[HSE06 on r2SCAN geometries] am-InGaZnO4, In atom (bonded to 4 O and 1 H; to 5 O without the defect; 1.87 Å from the defect) at an O vacancy holding one H (charge +1; as H on metal; the missing O was bonded to 2 In and 2 Zn; nearest metals Zn at 1.9 Å, In at 2.0 Å, In at 2.4 Å, Zn at 2.5 Å and Zn at 3.8 Å) (remark: such values missed their lab check, which had only other elements; a learned potential made the glass): ¹¹⁵In NQCC (C_Q) = 301 MHz
[r²SCAN] amorphous In-Ga-Zn-O (In:Ga:Zn = 3:1:1), In atom (bonded to 4 O at 2.02 to 2.11 Å), defect-free, melt-quenched sample 3 (remark: such values missed their lab check, which had only other elements; a learned potential made the glass): ¹¹⁵In NQCC (C_Q) = 221 MHz, quadrupole asymmetry parameter η = 0.43
[r²SCAN] amorphous indium zinc oxide with an atomic In:Zn ratio of 5:1, In atom (bonded to 4 O; to 5 O without the defect; 2.57 Å from the defect) at an O vacancy (charge 0; the missing O was bonded to 4 In; nearest metals In at 2.1 Å, In at 2.2 Å, In at 2.6 Å, In at 2.7 Å and Zn at 3.3 Å) (remark: such values missed their lab check, which had only other elements; a learned potential made the glass; the structure isn't a minimum in HSE06): ¹¹⁵In NQCC (C_Q) = 354 MHz, quadrupole asymmetry parameter η = 0.53
[r²SCAN] amorphous In-Ga-Zn-O (In:Ga:Zn = 4:1:1), In atom (neighbours O at 2.13, 2.15, 2.17 and 2.24 Å; H at 1.77 Å; nearest metal In at 3.08 Å; 1.77 Å from the defect) at interstitial H (charge -1; as H on metal; nearest metals In at 1.8 Å, In at 2.5 Å, In at 2.9 Å, Zn at 3.3 Å and Zn at 3.5 Å) (remark: such values missed their lab check, which had only other elements; a learned potential made the glass; usually not the lowest form at this charge; includes a lasting rearrangement of the glass): ¹¹⁵In NQCC (C_Q) = -298 MHz, quadrupole asymmetry parameter η = 0.89
[HSE06 on r2SCAN geometries] amorphous In-Ga-Zn oxide (In:Ga:Zn = 2:1:1), In atom (with a share of the trapped electrons; neighbours O at 2.11, 2.22, 2.23 and 2.42 Å; nearest metal Zn at 2.56 Å; 2.94 Å from the defect) at an O vacancy holding one H (charge -1; as H on metal; the missing O was bonded to 2 In and 2 Zn; nearest metals Zn at 1.5 Å, Zn at 2.1 Å, In at 2.5 Å, In at 2.5 Å and In at 2.9 Å) (remark: such values missed their lab check, which had only other elements; a learned potential made the glass; it may ionize in a larger cell; metals trap two of the electrons, and in HSE06 such forms are almost never as stable as charge +1; includes a lasting rearrangement of the glass): ¹¹⁵In NQCC (C_Q) = 393 MHz, quadrupole asymmetry parameter η = 0.57
[r²SCAN] amorphous In-Ga-Zn-O (In:Ga:Zn = 3:1:2), In atom (bonded to 5 O at 2.01 to 2.15 Å), defect-free, melt-quenched sample 1 (remark: such values missed their lab check, which had only other elements; a learned potential made the glass): ¹¹⁵In NQCC (C_Q) = 131 MHz, quadrupole asymmetry parameter η = 0.38
[LAK on r2SCAN geometries] amorphous In-Ga-Zn oxide (In:Ga:Zn = 5:1:3), In atom (bonded to 6 O at 2.05 to 2.56 Å), defect-free, quenched sample 2 (remark: such values missed their lab check, which had only other elements; a learned potential made the glass): ¹¹⁵In NQCC (C_Q) = -193 MHz
[HSE06 on r2SCAN geometries] amorphous In-Ga-Zn-O (In:Ga:Zn = 2:3:1), In atom (bonded to 5 O; 2.82 Å from the defect) at interstitial H (charge +1; as a hydroxyl; nearest metals Ga at 2.4 Å, Zn at 2.8 Å, In at 2.8 Å, In at 3.4 Å and In at 3.5 Å) (remark: such values missed their lab check, which had only other elements; a learned potential made the glass): ¹¹⁵In NQCC (C_Q) = 186 MHz
[r²SCAN] amorphous In-Ga-Zn-O (In:Ga:Zn = 4:2:3), In atom (bonded to 5 O at 2.06 to 2.41 Å), defect-free, melt-quenched sample 6 (remark: such values missed their lab check, which had only other elements; a learned potential made the glass): ¹¹⁵In NQCC (C_Q) = 157 MHz, quadrupole asymmetry parameter η = 0.64
[r²SCAN] amorphous indium gallium oxide with an atomic In:Ga ratio of 3:1, In atom (bonded to 6 O; 2.59 Å from the defect) at interstitial H (charge -1; as a hydroxyl; nearest metals In at 2.6 Å, Ga at 2.6 Å, In at 2.8 Å, In at 2.8 Å and In at 3.1 Å) (remark: such values missed their lab check, which had only other elements; a learned potential made the glass; it may ionize in a larger cell; metals trap two of the electrons, and in HSE06 such forms are almost never as stable as charge +1; includes a lasting rearrangement of the glass): ¹¹⁵In NQCC (C_Q) = -215 MHz, quadrupole asymmetry parameter η = 0.32
[HSE06 on r2SCAN geometries] amorphous In-Ga-Zn-O (In:Ga:Zn = 2:1:2), In atom (bonded to 6 O at 2.07 to 2.64 Å), defect-free, melt-quenched sample 4 (remark: such values missed their lab check, which had only other elements; a learned potential made the glass): ¹¹⁵In NQCC (C_Q) = 162 MHz
[LAK on r2SCAN geometries] amorphous In-Ga-Zn-O (In:Ga:Zn = 1:2:1), In atom (bonded to 6 O; 3.59 Å from the defect) at an O vacancy holding one H (charge +1; as H on metal; the missing O was bonded to 1 Ga and 3 Zn; nearest metals Zn at 1.7 Å, Zn at 1.9 Å, Zn at 2.1 Å, Ga at 2.7 Å and In at 3.5 Å) (remark: such values missed their lab check, which had only other elements; a learned potential made the glass): ¹¹⁵In NQCC (C_Q) = -219 MHz
[r²SCAN] amorphous indium gallium oxide with an atomic In:Ga ratio of 1:2, In atom (bonded to 4 O at 2.02 to 2.13 Å), defect-free, melt-quenched sample 1 (remark: such values missed their lab check, which had only other elements; a learned potential made the glass; the sign means little, as η is near 1): ¹¹⁵In NQCC (C_Q) = 262 MHz, quadrupole asymmetry parameter η = 0.92
[LAK on r2SCAN geometries] am-In2O3, In atom (bonded to 5 O; 2.64 Å from the defect) at an O vacancy holding two H (charge +2; as one H on metal and a hydroxyl; the missing O was bonded to 4 In; nearest metals In at 2.0 Å, In at 2.1 Å, In at 2.7 Å, In at 2.8 Å and In at 3.8 Å) (remark: such values missed their lab check, which had only other elements; a learned potential made the glass): ¹¹⁵In NQCC (C_Q) = 176 MHz
[HSE06 on r2SCAN geometries] amorphous In-Ga-Zn-O (In:Ga:Zn = 1:3:2), In atom (bonded to 5 O at 2.09 to 2.23 Å), defect-free, melt-quenched sample 3 (remark: such values missed their lab check, which had only other elements; a learned potential made the glass): ¹¹⁵In NQCC (C_Q) = -126 MHz
[LAK on r2SCAN geometries] amorphous In-Ga-Zn oxide (In:Ga:Zn = 10:1:1), In atom (bonded to 6 O; 3.12 Å from the defect) at interstitial H (charge -1; as a hydroxyl; nearest metals In at 2.6 Å, Ga at 2.6 Å, Ga at 2.8 Å, In at 2.8 Å and In at 3.1 Å) (remark: such values missed their lab check, which had only other elements; a learned potential made the glass; it may ionize in a larger cell; metals trap two of the electrons, and in HSE06 such forms are almost never as stable as charge +1; includes a lasting rearrangement of the glass): ¹¹⁵In NQCC (C_Q) = 132 MHz
[LAK on r2SCAN geometries] amorphous indium gallium oxide with an atomic In:Ga ratio of 1:1, In atom (bonded to 6 O; 2.74 Å from the defect) at interstitial H (charge +1; as a hydroxyl; nearest metals In at 2.6 Å, In at 2.7 Å, In at 2.7 Å, In at 3.0 Å and Ga at 3.0 Å) (remark: such values missed their lab check, which had only other elements; a learned potential made the glass; includes a lasting rearrangement of the glass): ¹¹⁵In NQCC (C_Q) = -179 MHz
[HSE06 on r2SCAN geometries] amorphous indium zinc oxide with an atomic In:Zn ratio of 2:1, In atom (bonded to 6 O; 3.60 Å from the defect) at interstitial H (charge -1; as H on metal; nearest metals Zn at 1.7 Å, In at 2.0 Å, Zn at 2.7 Å, In at 2.8 Å and In at 3.2 Å) (remark: such values missed their lab check, which had only other elements; a learned potential made the glass; usually not the lowest form at this charge): ¹¹⁵In NQCC (C_Q) = -176 MHz
[HSE06 on r2SCAN geometries] amorphous indium zinc oxide with an atomic In:Zn ratio of 1:1, In atom (bonded to 6 O; 3.81 Å from the defect) at an O vacancy holding one H (charge +1; as H on metal; the missing O was bonded to 3 In and 1 Zn; nearest metals In at 2.0 Å, In at 2.3 Å, In at 2.5 Å, Zn at 2.6 Å and Zn at 2.6 Å) (remark: such values missed their lab check, which had only other elements; a learned potential made the glass): ¹¹⁵In NQCC (C_Q) = -100 MHz
[LAK on r2SCAN geometries] amorphous In-Ga-Zn-O (In:Ga:Zn = 2:2:1), In atom (bonded to 5 O; to 4 O without the defect; 2.64 Å from the defect) at interstitial H (charge -1; as a hydroxyl; nearest metals In at 2.6 Å, In at 2.6 Å, In at 2.7 Å, Ga at 2.8 Å and In at 2.8 Å) (remark: such values missed their lab check, which had only other elements; a learned potential made the glass; it may ionize in a larger cell; metals trap two of the electrons, and in HSE06 such forms are almost never as stable as charge +1): ¹¹⁵In NQCC (C_Q) = -320 MHz
[LAK on r2SCAN geometries] amorphous In-Ga-Zn-O (In:Ga:Zn = 1:1:2), In atom (bonded to 4 O; 3.82 Å from the defect) at an O vacancy (charge +2; the missing O was bonded to 2 Ga and 1 Zn; nearest metals Ga at 2.1 Å, Zn at 2.4 Å, Zn at 3.1 Å, Ga at 3.2 Å and Zn at 3.5 Å) (remark: such values missed their lab check, which had only other elements; a learned potential made the glass): ¹¹⁵In NQCC (C_Q) = -140 MHz
[LAK on r2SCAN geometries] amorphous indium zinc oxide with an atomic In:Zn ratio of 1:2, In atom (with a share of the trapped electrons; neighbours O at 2.15, 2.16, 2.16, 2.33 and 2.37 Å; nearest metal Zn at 2.76 Å; 2.1 Å from the defect) at an O vacancy (charge 0; the missing O was bonded to 2 In and 2 Zn; nearest metals Zn at 1.7 Å, In at 1.8 Å, In at 2.1 Å, Zn at 2.9 Å and Zn at 3.5 Å) (remark: such values missed their lab check, which had only other elements; a learned potential made the glass; it may ionize in a larger cell): ¹¹⁵In NQCC (C_Q) = -61 MHz, quadrupole asymmetry parameter η = 0.24
[r²SCAN] amorphous In-Ga-Zn-O (In:Ga:Zn = 5:1:6), In atom (bonded to 5 O at 2.03 to 2.26 Å), defect-free, melt-quenched sample 3 (remark: such values missed their lab check, which had only other elements; a learned potential made the glass): ¹¹⁵In NQCC (C_Q) = 283 MHz, quadrupole asymmetry parameter η = 0.64